Within r2SCAN, Sc at the Σ5 (310)[001] symmetric tilt boundary in body-centred cubic Mo (substituting for Mo, 1.27 solute atoms per nm²) is found to have a shortest Sc–Mo interatomic distance of 2.71 Å, a Bader-analysis charge state of the scandium solute (negative = electrons gained) of 1.39 e and a change in grain boundary normal expansion with respect to the clean boundary of 0.04 Å.